trigonal Bi4Sb2SeTe8 (space group P3m1, trigonal), neutral missing Bi atom (site 2 of 4), 45-site supercell; rVV10 (remark: doubtful: the moment doesn't fit the electron count, so bands are partly filled on this k-mesh); net magnetic moment of the simulation cell (spin only) 1.213 Bohr magnetons; largest atomic spin magnetic moment 0.123 Bohr magnetons
TiN3Cl3 (space group P-1), neutral Ti vacancy, 28-atom cell; Hartree-Fock; net magnetic moment of the simulation cell (spin only) 2 Bohr magnetons; largest atomic spin magnetic moment 0.439 Bohr magnetons
monoclinic Bi2SO6 (space group C2/c, monoclinic), H atom occupying an O lattice site (site 1 of 3), 4.17% H substitution; MGGAC; net magnetic moment of the simulation cell (spin only) 1.002 Bohr magnetons; largest atomic spin magnetic moment 0.455 Bohr magnetons
CaMoSiO5 (space group C2/c), In substituting for Si, 1 in 4; DFT-PBEsol; net magnetic moment of the simulation cell (spin only) 7 Bohr magnetons; largest atomic spin magnetic moment 1.051 Bohr magnetons
MgCd2HgS4 (space group I-42m), Cu substituting for Mg, 1 in 4; DFT-PBEsol (remark: doubtful); net magnetic moment of the simulation cell (spin only) 0.404 Bohr magnetons; largest atomic spin magnetic moment 0.132 Bohr magnetons
tetragonal Cs2SrCdAs2 (space group P-4m2, tetragonal), Ge atom occupying an As lattice site, 1 of 16 replaced; HLE17; net magnetic moment of the simulation cell (spin only) 1.022 Bohr magnetons; largest atomic spin magnetic moment 0.364 Bohr magnetons
K2CdPbO4 (space group P2/m), neutral K vacancy (site 1 of 2), 32-atom cell; AM05; net magnetic moment of the simulation cell (spin only) 0.999 Bohr magnetons; largest atomic spin magnetic moment 0.123 Bohr magnetons
hexagonal gadolinium oxide, S atom occupying an O lattice site (4-fold site), 1 of 18 replaced; DFT (r2SCAN); net magnetic moment of the simulation cell (spin only) 84 Bohr magnetons; largest atomic spin magnetic moment 6.928 Bohr magnetons